Calculated properties

Sr3LaCo2O8 (Amm2) (element: Co) was studied in PBEsol+U+V, where its average linear-response Hubbard U equals 8.31 eV, its metal–ligand Hubbard ⟨V⟩ (LR) equals 1.38 eV and its d-orbital contribution to the valence band maximum from PBEsol+U+V equals 3 %.